Simulation summary

[PBEsol (partly with r2SCAN force constants) + T-matrix and Boltzmann transport] w-aluminum nitride, substitutional Co on the Al site, 1 × 10^20 defects per cm^3, each with charge +1 and 5 unpaired electrons, no scattering by free carriers, mean over crystal directions (remark: the same calculation in r2SCAN missed its lab check on dopants that give free carriers; the defect's scattering is probably a little low; leaves out scattering by the defect's spin or reorientation): lattice thermal conductivity κL at 300 K for a boundary mean free path of 20 nm = 27.9 W/(m K), lattice thermal conductivity κL at 300 K for a boundary mean free path of 100 nm = 58.4 W/(m K), lattice thermal conductivity κL at 300 K for a boundary mean free path of 1000 nm = 105 W/(m K)
[HSE06 (partly with r2SCAN force constants) + T-matrix and Boltzmann transport] α-germanium, substitutional I atom, q = +1, defect density 1×10²⁰ cm⁻³, without phonon-carrier scattering (remark: the same calculation in r2SCAN missed its lab check on dopants that give free carriers; rough, as its electronic state depends on the k-points; the force constants are rough): lattice thermal conductivity κL at 300 K for a boundary mean free path of 20 nm = 6.12 W/(m K), lattice thermal conductivity κL at 300 K for a boundary mean free path of 100 nm = 10.3 W/(m K), lattice thermal conductivity κL at 300 K for a boundary mean free path of 1000 nm = 15.2 W/(m K)
[HSE06 (partly with r2SCAN force constants) + T-matrix and Boltzmann transport] α-gallium(III) oxide [R3̄c, #167], substitutional Ni on the Ga site, q = -1, S = 2/2, without phonon–carrier scattering, orientational average (remark: the same calculation in r2SCAN missed its lab check on dopants that give free carriers; the defect's scattering is probably a little low; leaves out scattering by the defect's spin or reorientation): lattice thermal conductivity at 300 K for a defect concentration of 1 × 10¹⁷ cm⁻³ = 14.7 W/(m K), κL at 300 K with 1 × 10¹⁸ defects/cm³ = 14.7 W/(m K), κph (T = 300 K, n_def = 1 × 10¹⁹ cm⁻³) = 14.7 W/(m K), phonon thermal conductivity at 300 K and a defect density of 1 × 10²⁰ cm⁻³ = 14.5 W/(m K), lattice thermal conductivity at 300 K for a defect concentration of 1 × 10²¹ cm⁻³ = 13.0 W/(m K)
[r2SCAN + T-matrix and Boltzmann transport] ZnInGaO4 [R3m], Ce on Zn's site, ordered model, charge +2, no free-carrier scattering, 1e20 defects/cm³, averaged over directions (remark: this method missed its lab check on dopants that give free carriers; the real, disordered material conducts heat much less well): κL (300 K, defect mass perturbation only) = 20.5 W/(m K)
[r2SCAN + T-matrix and Boltzmann transport] zinc-blende GaAs [F-43m], Cr on Ga's site, neutral, 3 unpaired electrons, 1e20 defects/cm³ (remark: this method missed its lab check; leaves out scattering by the defect's spin or reorientation; rough, as its electronic state depends on the k-points): lattice thermal conductivity κL at 300 K for a boundary mean free path of 20 nm = 5.67 W/(m K), lattice thermal conductivity κL at 300 K for a boundary mean free path of 100 nm = 10.2 W/(m K), lattice thermal conductivity κL at 300 K for a boundary mean free path of 1000 nm = 14.0 W/(m K)
[HSE06 (partly with r2SCAN force constants) + T-matrix and Boltzmann transport] zincite (zinc(II) oxide), substitutional Ce on the Zn site, defects of charge +2 at 1×10²⁰ cm⁻³, no scattering by free electrons or holes, mean over crystal directions (remark: the same calculation in r2SCAN missed its lab check on dopants that give free carriers): κL (300 K, defect mass perturbation only) = 40.7 W/(m K)
[PBEsol (partly with r2SCAN force constants) + T-matrix and Boltzmann transport] alpha-aluminum oxide [R3̄c, #167], substitutional Cr on the Al site, 1 × 10^20 defects per cm^3, each with charge -1 and 4 unpaired electrons, no scattering by free carriers, mean over crystal directions (remark: the same calculation in r2SCAN missed its lab check on dopants that give free carriers; the defect's scattering is probably a little low; leaves out scattering by the defect's spin or reorientation; sensitive to a small gap between the defect's levels): κL (300 K, defect IFC perturbation only) = 30.9 W/(m K)
[HSE06 (partly with r2SCAN force constants) + T-matrix and Boltzmann transport] wurtzite InN [P63mc], C on N's site, neutral, 1 unpaired electron, 1e20 defects/cm³, averaged over directions (remark: the same calculation in r2SCAN missed its lab check; leaves out scattering by the defect's spin or reorientation; rough, as its electronic state depends on the k-points): κL (300 K, defect mass perturbation only) = 132 W/(m K), κL (300 K, defect IFC perturbation only) = 48.8 W/(m K)
[PBEsol (partly with r2SCAN force constants) + T-matrix and Boltzmann transport] cubic zinc(II) selenide, substitutional Sb on the Se site, q = -1, defect density 1×10²⁰ cm⁻³, without phonon-carrier scattering (remark: the same calculation in r2SCAN missed its lab check on dopants that give free carriers; the defect's scattering is probably a little low; the change in the bonds probably reaches beyond the atoms calculated): κL (300 K, defect IFC perturbation only) = 16.6 W/(m K)
[HSE06 (partly with r2SCAN force constants) + T-matrix and Boltzmann transport] 3C-silicon carbide, substitutional I on the C site, q = +1, defect density 1×10²⁰ cm⁻³, without phonon-carrier scattering (remark: the same calculation in r2SCAN missed its lab check on dopants that give free carriers; the defect's scattering is probably a little low; may not be converged in the phonon mesh; from a small supercell, whose images affect the defect strongly): κL (300 K, defect IFC perturbation only) = 270 W/(m K)
[HSE06 (partly with r2SCAN force constants) + T-matrix and Boltzmann transport] diamond cubic silicon [Fd3̄m, #227], substitutional Te atom, N_defect = 1E+20 cm-3, zero defect charge (remark: the same calculation in r2SCAN missed its lab check; rough, as its electronic state depends on the k-points; the force constants are rough): lattice thermal conductivity κL at 300 K for a boundary mean free path of 20 nm = 12.8 W/(m K), lattice thermal conductivity κL at 300 K for a boundary mean free path of 100 nm = 22.2 W/(m K), lattice thermal conductivity κL at 300 K for a boundary mean free path of 1000 nm = 30.8 W/(m K)
[r2SCAN + T-matrix and Boltzmann transport] baddeleyite-type hafnia, substitutional Mg on the Hf site, orientation-averaged, net charge +1 e, 1 unpaired e⁻, free-carrier scattering not included (remark: this method missed its lab check on dopants that give free carriers; the defect's scattering is probably a little low; leaves out scattering by the defect's spin or reorientation; the host's anharmonic force constants fit less well than usual; rough, as a distortion around the defect is nearly unstable): lattice thermal conductivity at 300 K for a defect concentration of 1 × 10¹⁷ cm⁻³ = 13.0 W/(m K), κL at 300 K with 1 × 10¹⁸ defects/cm³ = 12.9 W/(m K), κph (T = 300 K, n_def = 1 × 10¹⁹ cm⁻³) = 12.1 W/(m K), phonon thermal conductivity at 300 K and a defect density of 1 × 10²⁰ cm⁻³ = 8.62 W/(m K), lattice thermal conductivity at 300 K for a defect concentration of 1 × 10²¹ cm⁻³ = 3.87 W/(m K)
[r2SCAN + T-matrix and Boltzmann transport] cubic indium(III) oxide, substitutional Ru on the In site, In(S₆) site, +2 charge state, 3 unpaired electrons, without free-carrier scattering, defect density 1×10^20 cm^-3 (remark: this method missed its lab check on dopants that give free carriers; the defect's scattering is probably a little low; leaves out scattering by the defect's spin or reorientation; the change in the bonds probably reaches beyond the atoms calculated): κL (300 K, defect IFC perturbation only) = 12.4 W/(m K)
[r2SCAN + T-matrix and Boltzmann transport] zinc-blende boron phosphide, substitutional Y on the B site, Y relaxes away from the ideal site, net defect charge +2, phonon scattering by carriers not included (remark: this method missed its lab check on dopants that give free carriers; rough, as it's largely extrapolated to long waves; rough, as its electronic state depends on the k-points; rough, as an atom is too loosely held to be harmonic; sensitive to a small gap between the defect's levels; its structure depends on the supercell's size): lattice thermal conductivity at 300 K for a defect concentration of 1 × 10²¹ cm⁻³ = 21.2 W/(m K)
[PBEsol (partly with r2SCAN force constants) + T-matrix and Boltzmann transport] cassiterite (stannic oxide), substitutional Cu on the Sn site, 1 × 10^20 defects per cm^3, each with charge -1 and 2 unpaired electrons, no scattering by free carriers, mean over crystal directions (remark: the same calculation in r2SCAN missed its lab check on dopants that give free carriers; the defect's scattering is probably a little low; leaves out scattering by the defect's spin or reorientation): lattice thermal conductivity κL at 300 K for a boundary mean free path of 20 nm = 9.76 W/(m K), lattice thermal conductivity κL at 300 K for a boundary mean free path of 100 nm = 17.5 W/(m K), lattice thermal conductivity κL at 300 K for a boundary mean free path of 1000 nm = 26.4 W/(m K)
[r2SCAN + T-matrix and Boltzmann transport] wurtzite GaN [P63mc], interstitial As, charge +3, no free-carrier scattering, 1e20 defects/cm³ (remark: this method missed its lab check on dopants that give free carriers; the defect's scattering is probably a little low): κL (⊥ c, 300 K) = 70.6 W/(m K), phonon thermal conductivity parallel to the c-axis at T = 300 K = 60.4 W/(m K)
[PBEsol (partly with r2SCAN force constants) + T-matrix and Boltzmann transport] β-silicon nitride [P6₃/m, #176], substitutional C on the N site, 2c N site (threefold axis), q = +1, C off-site, no free-carrier scattering, direction-averaged (remark: the same calculation in r2SCAN missed its lab check on dopants that give free carriers; the defect's scattering is probably a little low; this method makes the pure crystal's conductivity far too high): lattice thermal conductivity at 300 K for a defect concentration of 1 × 10¹⁷ cm⁻³ = 163 W/(m K), κL at 300 K with 1 × 10¹⁸ defects/cm³ = 162 W/(m K), κph (T = 300 K, n_def = 1 × 10¹⁹ cm⁻³) = 153 W/(m K), phonon thermal conductivity at 300 K and a defect density of 1 × 10²⁰ cm⁻³ = 112 W/(m K), lattice thermal conductivity at 300 K for a defect concentration of 1 × 10²¹ cm⁻³ = 53.7 W/(m K)
[HSE06 (partly with r2SCAN force constants) + T-matrix and Boltzmann transport] cubic boron arsenide, interstitial P atom, q = +1, defect density 1×10²⁰ cm⁻³, without phonon-carrier scattering (remark: the same calculation in r2SCAN missed its lab check on dopants that give free carriers; from a small supercell, whose images affect the defect strongly): κ_lat at 300 K with defect-induced IFC changes alone (defect mass set to zero) = 88.1 W/(m K)
[HSE06 (partly with r2SCAN force constants) + T-matrix and Boltzmann transport] bromellite (beryllia), substitutional As on the O site, uncharged, 1 unpaired spin per defect, 1×10^20 defects per cm³, mean over directions (remark: the same calculation in r2SCAN missed its lab check; leaves out scattering by the defect's spin or reorientation; from a small supercell, whose images affect the defect strongly): κL (300 K, defect mass perturbation only) = 193 W/(m K), κL (300 K, defect IFC perturbation only) = 157 W/(m K)
[PBEsol (partly with r2SCAN force constants) + T-matrix and Boltzmann transport] carbon [Fd3̄m, #227], substitutional Co atom, 1 × 10^20 defects per cm^3, each with charge -2 and 3 unpaired electrons, no phonon scattering by free carriers (remark: the same calculation in r2SCAN missed its lab check on dopants that give free carriers; leaves out scattering by the defect's spin or reorientation; from a small supercell, whose images affect the defect strongly): lattice thermal conductivity κL at 300 K for a boundary mean free path of 20 nm = 63.0 W/(m K), lattice thermal conductivity κL at 300 K for a boundary mean free path of 100 nm = 165 W/(m K), lattice thermal conductivity κL at 300 K for a boundary mean free path of 1000 nm = 309 W/(m K)
[r2SCAN + T-matrix and Boltzmann transport] zinc-blende GaSb [F-43m], interstitial Mg, charge +2, no free-carrier scattering, 1e20 defects/cm³ (remark: this method missed its lab check on dopants that give free carriers; the defect's scattering is probably a little low): κ_lat at 300 K with defect-induced IFC changes alone (defect mass set to zero) = 29.4 W/(m K)
[r2SCAN + T-matrix and Boltzmann transport] c-boron nitride, substitutional Co on the B site, charge-neutral, N↑ − N↓ = 2 (remark: this method missed its lab check; leaves out scattering by the defect's spin or reorientation; rough, as it's largely extrapolated to long waves; rough, as its electronic state depends on the k-points; the force constants are rough): lattice thermal conductivity at 300 K for a defect concentration of 1 × 10²¹ cm⁻³ = 88.2 W/(m K)
[HSE06 (partly with r2SCAN force constants) + T-matrix and Boltzmann transport] zinc-blende aluminium phosphide, substitutional Fe on the Al site, charge-neutral, N↑ − N↓ = 5 (remark: the same calculation in r2SCAN missed its lab check; leaves out scattering by the defect's spin or reorientation): lattice thermal conductivity at 300 K for a defect concentration of 1 × 10¹⁷ cm⁻³ = 105 W/(m K), κL at 300 K with 1 × 10¹⁸ defects/cm³ = 104 W/(m K), κph (T = 300 K, n_def = 1 × 10¹⁹ cm⁻³) = 96.4 W/(m K), phonon thermal conductivity at 300 K and a defect density of 1 × 10²⁰ cm⁻³ = 63.7 W/(m K), lattice thermal conductivity at 300 K for a defect concentration of 1 × 10²¹ cm⁻³ = 26.5 W/(m K)
[HSE06 (partly with r2SCAN force constants) + T-matrix and Boltzmann transport] zinc-blende indium(III) phosphide, substitutional Sr on the In site, q = -1, defect density 1×10²⁰ cm⁻³, without phonon-carrier scattering (remark: the same calculation in r2SCAN missed its lab check on dopants that give free carriers; the defect's scattering is probably a little low): lattice thermal conductivity κL at 300 K for a boundary mean free path of 20 nm = 3.78 W/(m K), lattice thermal conductivity κL at 300 K for a boundary mean free path of 100 nm = 8.09 W/(m K), lattice thermal conductivity κL at 300 K for a boundary mean free path of 1000 nm = 14.8 W/(m K)